Computed values

| crystal | symmetry | case | theory | result |
|---|---|---|---|---|
| tetragonal BiSc₄S₃ | I4/mmm, no. 139 | uniaxial ε_[110] = +2%, ε_⊥ = 0 | DFT-r2SCAN | mean nearest-neighbor separation 2.643 angstrom; minimum first-shell distance around Bi 2.769 angstrom; distance from bismuth to the furthest atom in its first coordination sphere 2.909 angstrom |
| hexagonal Sn₂InAg₉ | P6̄m2, no. 187 | +3% biaxial strain in (0001), no Poisson relaxation | DFT-r2SCAN | mean nearest-neighbor separation 2.940 angstrom; minimum first-shell distance around Sn 3.102 angstrom; distance from tin to the furthest atom in its first coordination sphere 3.163 angstrom |
| RbYS2 | R-3m | +1.2% shear strain between [11-20] and [0001] | DFT-r2SCAN | mean nearest-neighbor separation 2.900 angstrom; minimum first-shell distance around Y 2.767 angstrom; distance from yttrium to the furthest atom in its first coordination sphere 2.776 angstrom |
| tetragonal Ti₂LaNaO₆ | P4/mmm, no. 123 | +2% biaxial strain in (100), no Poisson relaxation | DFT-r2SCAN | mean nearest-neighbor separation 2.112 angstrom; minimum first-shell distance around La 2.683 angstrom; distance from lanthanum to the furthest atom in its first coordination sphere 2.761 angstrom |
| Sn2GeSe6 | - | sheet, +1% biaxial strain in its plane | DFT-r2SCAN | mean nearest-neighbor separation 2.645 angstrom; thickness d from the bottommost to the topmost atom 3.170 angstrom; minimum first-shell distance around Sn 2.703 angstrom; distance from tin to the furthest atom in its first coordination sphere 2.740 angstrom |
| monoclinic InRuO₄ | P2₁/c, no. 14 | +3% biaxial strain in (001), no Poisson relaxation | DFT-r2SCAN | mean nearest-neighbor separation 1.989 angstrom; minimum first-shell distance around O 1.940 angstrom; distance from oxygen to the furthest atom in its first coordination sphere 2.185 angstrom |
| trigonal Ta₃Ti₄Nb₂ | P3̄m1, no. 164 | in the Nb₂Ti₄Mo₃ lattice | DFT-PBEsol | mean nearest-neighbor separation 2.599 angstrom; avg. 1NN shell distance (Ta site) 2.898 angstrom |
| monoclinic Cu₅AgNi₂ | C2/m, no. 12 | +2% biaxial strain in (010), no Poisson relaxation | DFT-PBEsol | mean nearest-neighbor separation 2.516 angstrom; minimum first-shell distance around Cu 2.490 angstrom; distance from copper to the furthest atom in its first coordination sphere 2.725 angstrom |